DFT results

crystal, space group, case, method, remark, formation energy per atom [eV/atom], measured
orthorhombic ordered Ta1.5Nb1.5Ga, Pmm2, -, MACE-MPA-0 (machine-learned potential), -, -0.17, -
tetragonal NbBr5, I4/m, -, r2SCAN+D3(BJ), -, -1.13, NbBr5 (monoclinic): formation enthalpy = -556 kJ/mol (298 K)
Ag2V3S6Te, P-62m, -, PET-MAD-S 1.6 (machine-learned potential), -, -0.86, -
trigonal ordered AlSe0.75S0.25, P3m1, -, PET-MAD-S 1.6+D3(BJ) (machine-learned potential), -, -0.86, -
Cd4Zn2SSe5, P3m1, -, LAK, doubtful: it includes the strain energy of another functional's geometry, -0.84, -
tetragonal NbWAl6, P4/mmm, -, LDA, -, -0.28, -
AlPN2, P3m1, -, rev-vdW-DF2, -, -0.25, -
Ta2VW3, Cmmm, -, SevenNet-0 (machine-learned potential), -, -0.18, -
rhombohedral Hg2Cd5S6Te, R3m, -, PET-OMat-S (machine-learned potential), -, -0.45, -
trigonal ordered HfSSe0.5Te0.5, P3m1, -, PBE, doubtful: it includes the strain energy of another functional's geometry, -1.19, -
YZrNO2, Pmma, -, MACE-MPA-0 (machine-learned potential), -, -2.50, -
orthorhombic Sr2RuO2S2, Imm2, -, PBEsol, -, -1.61, -
tetragonal Nb3Si, -, -, MACE-MPA-0 (machine-learned potential), -, -0.47, -
rhombohedral Cs2ZrBr3I3, R3m, -, TPSS, -, -1.60, -
orthorhombic BaC8, Fddd, -, rVV10, doubtful: it includes the strain energy of another functional's geometry, -0.19, -
rhombohedral IrCu3, R-3m, -, r2SCAN, doubtful: it includes the strain energy of another functional's geometry, 0.07, -
tetragonal LuTaO4, I41md, -, r2SCAN, doubtful: it includes the strain energy of another functional's geometry, -3.47, -
InB5N4Sb2, Cm, -, rev-vdW-DF2, "doubtful: the cells may differ in a second way, such as a distortion that only some of them made, so their differences needn't come from the stated change", -0.06, -
orthorhombic FeCoB2, Pmn21, -, PBEsol, doubtful: it includes the strain energy of another functional's geometry, -0.47, -
monoclinic GeCO4, P21, -, PBEsol, -, -1.34, -
Cu2Al2S3Se, C2, -, PET-OMAD-S+D3(BJ) (machine-learned potential), -, -0.79, -
monoclinic ZrH4, C2/c, -, LDA, -, 0.65, -
monoclinic Ni4AgCuBi2, Pm, -, PET-OMat-S (machine-learned potential), doubtful: it relaxed to a cell whose proportions differ from the given one's by over 8%, 0.18, -
Sr2ZrSnO6, Pmna, -, SevenNet-l3i5 (machine-learned potential), -, -2.73, -
hexagonal LaHf3Bi5, P-62m, -, PBE, -, 0.27, -
tetragonal ordered HgSe0.25S0.25Te0.5, P4/mmm, -, PBEsol, -, -0.03, -
chalcopyrite AgInSe2, I-42d, -, r2SCAN, doubtful: it includes the strain energy of another functional's geometry, -0.53, formation enthalpy = -241.8 kJ/mol
trigonal Au3Cu5In8, P-3m1, -, vdW-DF-cx, -, 0.00, -
orthorhombic ordered SiZr0.5Ti0.5O4, Pmm2, -, MACE-MPA-0 (machine-learned potential), -, -2.75, -
tetragonal Bi2LuAlO6, P4/mmm, -, WC, doubtful: it includes the strain energy of another functional's geometry, -2.09, -
CsAgO, I4/mmm, started as I4/m, MACE-MPA-0 (machine-learned potential), -, -0.87, -
MgAuGa, P-62m, -, SevenNet-0 (machine-learned potential), -, -0.30, -